| formula | system | functional | remark | result |
|---|---|---|---|---|
| N_O point defect close to the interface of amorphous Al2O3 on amorphous In3GaZn2O8 | 0.2 Å into the amorphous Al2O3 from interface 1, at a site bonded to 3 Al | DFT (r2SCAN) | one site in one model; the same calculation in HSE06 missed its lab check | E(+1/-1) − EV, with EV of amorphous In3GaZn2O8 0.64 eV |
| Si_Hf point defect close to the interface of amorphous HfO2 on amorphous In3GaZn2O8 | 2.5 Å into the amorphous HfO2 from interface 1, at a site bonded to 8 O | hybrid DFT (HSE06) | one site in one model; a metastable level; involves a charge at which the stack's own anions bond to each other; this method missed its lab check | E(+2/+1) − EV, with EV of amorphous In3GaZn2O8 1.42 eV; separation between the amorphous In3GaZn2O8 conduction-band edge and the +2/+1 trap level, EC − Et 0.84 eV; E(+2/+1) − EV, with EV of amorphous HfO2 1.86 eV; separation between the amorphous HfO2 conduction-band edge and the +2/+1 trap level, EC − Et 3.70 eV |